Calculated properties

Compound; Case; Method; Remark; Result
hydroxylated (101) face of α-cristobalite SiO2 with 4.9 OH nm⁻² present as single silanols; band of the O-H stretch of weakly hydrogen-bonded OH bonded to Hf and Si (one mode per cell) at the reacting site after the step Hf-O-H* + HfCl4 → Hf-O-HfCl3* + HCl (earlier: HfCl4 binds at O-H and loses Cl as HCl, then H2O replaces the grafted group's Cl with OH, releasing HCl (three times)), in-plane cell area of 1.6 nm²; r2SCAN+rVV10; the product may have lower forms; "avg. bond length (stretching bonds) 0.979 angstrom; Cartesian interatomic force constant along the bond 42.9 eV/Å²; hydrogen-bonded H···O separation 2.30 angstrom"
interstitial O in amorphous InGaZnO4 (cooled at 3 K/ps); at a site where it rests at charge 0 as a peroxide ion, with O bonded to Ga at 1.89 Å, In at 2.19 Å, and O bonded to Zn at 1.96 Å, In at 2.25 Å, Ga at 2.33 Å, Fermi level at the conduction band minimum, against ½O2; r2SCAN meta-GGA; "a learned potential made the glass; not checked against measurements, and a related check on crystals missed; one site in one model"; "formation energy of the defect in the 0 charge state 0.88 eV; formation energy of the defect in the -2 charge state -1.13 eV"
amorphous Si3N4 with 4.3 NH2 and 4.3 NH per nm²; "reaction [C3H6Cl2Si]H* + RuO4 → [C3H6Cl2Si]ORuO2(OH)* at a full inhibitor layer of trichloro(propyl)silane (bound by Si(nPr)Cl3 + H* → SiC3H7Cl2* + HCl; 2.6 per nm²), 1.16 nm² cell"; r2SCAN+rVV10; "one patch of a glass that a learned potential made; the slab has a lower form"; "TS bond length of the reacting H–O pair 1.10 angstrom; TS bond length of the reacting C–O pair 2.50 angstrom; TS bond length of the reacting C–H pair 1.50 angstrom"
α-Al2O3; Si substituting for Al, charge state -1, free-carrier scattering neglected, defect concentration 1 × 10²⁰ cm⁻³, directionally averaged; PBEsol (partly with r2SCAN force constants) + T-matrix and Boltzmann transport; "the same calculation in r2SCAN missed its lab check on dopants that give free carriers; the defect's scattering is probably a little low; rough, as a distortion around the defect is nearly unstable"; "κL at 200 K 33.5 W/m-K; κL at 400 K 18.0 W/m-K; κL at 600 K 12.7 W/m-K"